LAK on r2SCAN geometries gives an O atom (bonded to 3 In and 1 Zn; 2.82 Å from the defect) at an O vacancy (charge 0; the missing O was bonded to 3 In and 1 Ga; nearest metals Ga at 1.4 Å, In at 1.9 Å, In at 2.2 Å, In at 2.6 Å and Ga at 3.4 Å) in amorphous InGaZnO4 (remark: such values missed their lab check; a learned potential made the glass) a quadrupole coupling C_Q of ¹⁷O of 3.42 MHz.